Simulation summary

[r2SCAN+rVV10] one CO2 molecule on free-standing monolayer h-BN with a ten-atom hole (two fused rings) whose 8 rim atoms each carry one H, at the saddle point for crossing the sheet, with one of the relaxed defect's two inequivalent sides defined as upper: longest C-O bond length in the molecule = 1.169 Å, guest-induced pore widening (mean lateral shift of the nearest atoms away from the guest) = 0.07 Å, displacement of the most displaced sheet atom = 0.99 Å, strain energy of the sheet = 0.10 eV, total magnetic moment = 0.00 μ_B